{"formula": "AlB2InO6", "sg": "R-3, rhombohedral", "xc": "LAK", "enthalpy of formation [eV atom⁻¹]": -2.70}
{"formula": "ordered PbS0.5Te0.5", "sg": "Pmm2, orthorhombic", "xc": "r²SCAN", "a [Å]": 4.422, "b-axis lattice constant [Å]": 6.268, "cell length c [Å]": 4.607, "calculated density [g cm⁻³]": 7.465, "mean nearest-neighbor separation [Å]": 2.987, "mean interatomic distance between tellurium and its 6 nearest neighbouring atoms [Å]": 3.186}
{"formula": "N3NbTa2(10-10) slab", "sg": "P-62c, hexagonal", "case": "9.1 Å thin film", "xc": "DFT-LDA", "remark": "doubtful: it includes the strain energy of another functional's geometry", "specific surface energy [J/m2]": 3.70}
{"formula": "Ga2In2SSe3", "sg": "P3m1, trigonal", "xc": "PBE+D3(BJ)", "cell volume per atom [Å³/atom]": 26.3}
{"formula": "oP10-iron tetraboride(010) slab", "case": "10.5 Å thin film", "xc": "GGA-PBEsol", "remark": "doubtful", "specific surface energy [J/m2]": 3.83}
{"formula": "half-Heusler TiPtSn", "sg": "F-43m", "case": "neutral Ti vacancy, 24-atom cell, from the pure elements", "xc": "GGA-PBEsol", "formation energy [eV]": 3.93}
{"formula": "Co5Fe2", "sg": "C2/m, monoclinic", "xc": "GGA-PBE", "mean density of states in a window of roughly ±0.2 eV centred on E_F [states/eV per atom]": 0.889, "degree of spin polarisation around E_F [%]": -64.94, "maximum site-projected spin moment [μB]": 2.605}
{"formula": "Al4AsP2Sb", "sg": "R3m, rhombohedral", "xc": "PET-MAD-S 1.6 (machine-learned potential)", "remark": "without LO-TO splitting", "ω_max(Γ) [cm-1]": 435}
{"formula": "AlO6ScY2(11-20) slab", "sg": "R-3, rhombohedral", "case": "8.2 Å thin film", "xc": "GGA-PBEsol", "mean nearest-neighbor separation [Å]": 1.965, "geometric slab thickness excluding atomic radii [Å]": 7.147, "closest atom–atom distance [Å]": 1.832}
{"formula": "RbAuIBr2", "sg": "P-1", "case": "neutral Rb interstitial, 30-atom cell, from the pure elements", "xc": "PET-MAD-S 1.6 (machine-learned potential)", "remark": "doubtful", "formation energy [eV]": -2.47}
{"formula": "antifluorite Mg2Sn", "sg": "Fm-3m", "case": "(111) surface, 7.9 Å film", "xc": "GGA-PBE", "mean nearest-neighbor separation [Å]": 2.884, "geometric slab thickness excluding atomic radii [Å]": 5.282, "closest atom–atom distance [Å]": 2.834}
{"formula": "MoSTe", "sg": "R3m, rhombohedral", "case": "sheet, 1-layer slab", "xc": "DFT-LDA", "remark": "doubtful", "E_vac − E_VBM [eV]": 6.16}
{"formula": "SnSiC2", "sg": "P3m1", "xc": "GGA-PBE", "a [Å]": 3.347, "cell length c [Å]": 11.03, "calculated density [g cm⁻³]": 5.302, "mean nearest-neighbor separation [Å]": 1.987, "closest atom–atom distance [Å]": 1.872}
{"formula": "PSnSr(100) slab", "sg": "P4/nmm, tetragonal", "case": "10.8 Å thin film", "xc": "PW91", "remark": "doubtful: it includes the strain energy of another functional's geometry", "specific surface energy [J/m2]": 0.72}
{"formula": "ordered Si1.5Ge0.5C", "sg": "P21, monoclinic", "case": "Bi dopant on a Ge site (Bi(Ge)), 1 in every 4 substituted", "xc": "r²SCAN", "ΔE_sub [eV]": 2.45}
{"formula": "Hf3Zr2N5", "sg": "C2/m", "case": "Ta substituting for Zr, 1 in 6", "xc": "GGA-PBE", "a [Å]": 5.566, "b-axis lattice constant [Å]": 3.214, "cell length c [Å]": 13.27, "⟨d_NN⟩ (dopant site, 6-fold coordination) [Å]": 2.254, "volume change per atom [%]": -0.860}
{"formula": "SiGeS4O12", "sg": "P-1", "xc": "r²SCAN", "GeS2O6–SiS2O6 mixing energy (P21/c endmembers as reference) [meV per atom]": 1.549}
{"formula": "Ge2Si3Sn(100) slab", "sg": "Imm2, orthorhombic", "case": "8.0 Å layer with hydrogen surface passivation", "xc": "DFT-LDA", "remark": "doubtful: it includes the strain energy of another functional's geometry", "excess energy per unit surface area vs. the bulk and free H2 molecules [J/m2]": 0.115}
{"formula": "AuSn2", "sg": "Pbca", "case": "(100) surface, 10.4 Å film", "xc": "r²SCAN", "work function [eV]": 4.37}
{"formula": "AlGa2P3(100) slab", "sg": "I-4m2, tetragonal", "case": "3.9 Å thin film", "xc": "HSE06@PBE", "E_vac − E_VBM [eV]": 6.22}
{"formula": "SnSSe", "sg": "Imma", "case": "(110) surface, 5.3 Å film", "xc": "r²SCAN", "E_vac − E_VBM [eV]": 5.94}
{"formula": "ordered Ge0.75Si0.25(100) slab", "sg": "P-4m2, tetragonal", "case": "13.9 Å layer with hydrogen surface passivation", "xc": "HSE03", "E_vac − E_VBM [eV]": 4.67}
{"formula": "Bi2FeO6Ru", "sg": "R3, rhombohedral", "xc": "r²SCAN", "remark": "not the ground state", "mean density of states in a window of roughly ±0.4 eV centred on E_F [states/eV per atom]": 0.347, "degree of spin polarisation around E_F [%]": -93.12, "maximum site-projected spin moment [μB]": 3.714}
{"formula": "ordered Mg0.5Zn0.5Te", "sg": "P-4m2, tetragonal", "case": "Cd dopant on a Zn site (Cd(Zn)), 1 in every 8 substituted", "xc": "GGA-PBEsol", "a [Å]": 4.422, "cell length c [Å]": 6.339, "⟨d_NN⟩ (dopant site, 4-fold coordination) [Å]": 2.811, "volume change per atom [%]": 1.264}